Computed values

At the r2SCAN level, In6 P1 Sb5(100) (space group C2) (20.4-Å-thick slab) shows a calculated smallest direct gap of 0.559 eV.
At the HSE06 level, Ag4 Cu1 In1(010) (space group Amm2) (5.9-Å-thick slab) shows a calculated band gap of 0.00 eV.
According to r2SCAN, As1 Au2 P1 Sr2(11-20) (space group P-6m2) (4.4-Å-thick slab) has a surface energy of 0.83 J/m2.
According to optB88-vdW, Se1 Sn4 Te3(110) (space group P2/c) (11.1-Å-thick slab) has an electron affinity of 3.73 eV.
At the mBEEF level, Co1 Fe2 O9 Sr3 (space group P-3m1) shows a density of states within about 0.4 eV of the Fermi level of 0.319 states/eV per atom, a spin polarisation near the Fermi level of -48.12 % and a largest spin moment on one atom of 3.034 μB.
According to r2SCAN+D3(BJ), Ta_Nb (next to 6 Nb and 2 Ti) in Nb8 Ti1 (space group I4/mmm) (site fraction 1/24) has a density of states within about 0.4 eV of the Fermi level of 1.383 states/eV per atom.
At the PBEsol level, Al1 Ga1 S4 Sr1(101) (space group P4/nbm) (9.2-Å-thick slab) shows an electron affinity of 3.57 eV.
At the PBEsol level, Ag3 Al2 Ga1 S6 (space group P31m) shows a bulk modulus of 86 GPa.
At the r2SCAN level, Cs1 Hg2 Se1 Te3 Tl1 (space group P1) (remark: doubtful) shows a hole mass (harmonic mean over directions) of 1.729 m_e.
According to r2SCAN, Cu2 Ni3 Ru1 (space group P3m1) (remark: doubtful) has a bulk modulus of 209 GPa.
At the HSE06 level, B1 N1 Zr2(001) (space group Cmcm) (12.7-Å-thick slab) shows a calculated band gap of 0.00 eV.
At the SOGGA level, Au (space group R-3m) shows a density of states within about 0.4 eV of the Fermi level of 0.278 states/eV per atom.